DFT results

| Crystal | Space group | Functional | N(E) within ~0.2 eV of E$_{F}$ [states/eV per atom] |
|---|---|---|---|
| W$_{4}$SiC$_{2}$P | #187 | SCAN | 0.516 |
| A15 Mo$_{3}$Ga | - | DFT (LDA) | 0.432 |